Computed values

transition-state theory on optB88-vdW//r2SCAN+rVV10 gives the reaction O-[C4H12NSi]* + Ru(dmpd)2 → O-Ru(dmpd)* + [C4H12NSi]dmpd (Ru(dmpd)2 = bis(2,4-dimethylpentadienyl)ruthenium) at a full inhibitor layer of bis(dimethylamino)dimethylsilane (bound by SiMe2(NMe2)2 + H* → SiC4H12N* + C2H7N; 0.7 per nm²) on methylated amorphous SiO2 (a model of SiOCH), with 2.8 Si-CH3 and 1.4 OH per nm² (1.45 nm² cell, gas at 10 Pa) (remark: not checked against measurements; from a constrained structure, not a true saddle; one patch of a glass that a learned potential made; the slab may have a lower form; with estimated vibrations) a log10 of the rate constant of the reaction from the adsorbed state in s⁻¹ (250 °C) of -30.4. transition-state theory on HSE06-D3(BJ)//r2SCAN+rVV10 gives the reaction Ru(C6H6)(chd) → Ru(C6H6)* + chd (Ru(C6H6)(chd) = (benzene)(1,3-cyclohexadiene)ruthenium) at a full inhibitor layer of acetic acid (bound by AcOH + NH2* → C2H3O2* + NH3; 4.3 per nm²) on amorphous Si3N4 with 4.3×10¹⁴ cm⁻² NH2 and 4.3×10¹⁴ cm⁻² NH (cell footprint 1.16 nm², gas pressure set to 10 Pa) (remark: not checked against measurements; from a constrained structure, not a true saddle; its edge-sharing tetrahedra may be unusually reactive; one patch of a glass that a learned potential made; the constraint may raise the top; the slab has a lower form; the true top may be higher; with estimated vibrations) a log10 of the rate constant of the reaction from the adsorbed state in s⁻¹ (250 °C) of -23.9. transition-state theory on optB88-vdW//r2SCAN+rVV10 predicts that the reaction HfCp(NMe2)3 → Hf(C5H5)(NMe2)2* + NMe2* (HfCp(NMe2)3 = (cyclopentadienyl)tris(dimethylamido)hafnium) at a full inhibitor layer of 2,2,6,6-tetramethyl-3,5-heptanedione (enol) (bound by Hthd → C11H19O2* + ½ H2; 1.9 per nm²) on bare Ru(0001) (1.57 nm² cell, gas at 10 Pa) (remark: not checked against measurements; from a constrained structure, not a true saddle; the inhibitors move aside, over an unknown barrier; with estimated vibrations) has a log10 of the rate constant of the reaction from the adsorbed state in s⁻¹ (250 °C) of -31.3. transition-state theory on rev-vdW-DF2//r2SCAN+rVV10 predicts that the reaction O-H* + Ru(EtCp)(dmpd) → O-Ru(dmpd)* + EtCpH (Ru(EtCp)(dmpd) = (2,4-dimethylpentadienyl)(ethylcyclopentadienyl)ruthenium) on amorphous Al2O3 with 7.2 OH per nm² (1.11 nm² cell, gas at 10 Pa) (remark: this method missed its lab check on sticking probabilities; crowded by its periodic images; one patch of a glass that a learned potential made; the slab has a lower form; with estimated vibrations) has a log10 of the rate constant of the reaction from the adsorbed state in s⁻¹ (250 °C) of -4.1. transition-state theory on optB88-vdW//r2SCAN+rVV10 gives the reaction Hf(NMe2)4 → Hf(NMe2)3* + NMe2* (Hf(NMe2)4 = tetrakis(dimethylamido)hafnium) at a full inhibitor layer of pivalic acid (bound by tBuCOOH → C5H9O2* + ½ H2; 3.4 per nm²) on bare Cu(111) (1.48 nm² cell, gas at 10 Pa) (remark: not checked against measurements; a higher saddle may lie on the way; an unconfirmed saddle; the inhibitors move aside, over an unknown barrier; with estimated vibrations) a log10 of the rate constant of the reaction from the adsorbed state in s⁻¹ (250 °C) of -16.3. transition-state theory on optB88-vdW//r2SCAN+rVV10 gives the reaction O-[C4H12NSi]* + HfCp2Me2 → O-Hf(C5H5)2Me* + [C4H12NSi]Me (HfCp2Me2 = bis(cyclopentadienyl)dimethylhafnium) at a full inhibitor layer of bis(dimethylamino)dimethylsilane (bound by SiMe2(NMe2)2 + H* → SiC4H12N* + C2H7N; 1.7 per nm²), less one molecule per cell, on amorphous HfO2 surface with an OH density of 6.7 nm⁻² (cell footprint 1.19 nm², gas pressure set to 10 Pa) (remark: not checked against measurements; an unconfirmed saddle; one patch of a glass that a learned potential made; other bonds change too; with estimated vibrations) a log10 of the rate constant of the reaction from the adsorbed state in s⁻¹ (250 °C) of -15.9. transition-state theory on rev-vdW-DF2//r2SCAN+rVV10 predicts that the reaction [C2H6N]* + Ru(PhEt)(Et-chd) → [C2H6N]Ru(PhEt)* + Et-chd (Ru(PhEt)(Et-chd) = (1-ethyl-1,4-cyclohexadiene)(ethylbenzene)ruthenium) at a full inhibitor layer of bis(dimethylamino)dimethylsilane (bound by SiMe2(NMe2)2 → SiC4H12N* + C2H6N*; 1.1 per nm²), less one molecule per cell, on TiN (100), bare (cell footprint 1.78 nm², gas pressure set to 10 Pa) (remark: not checked against measurements; from a constrained structure, not a true saddle; its electronic state is in doubt; with estimated vibrations) has a log10 of the rate constant of the reaction from the adsorbed state in s⁻¹ (250 °C) of -22.7.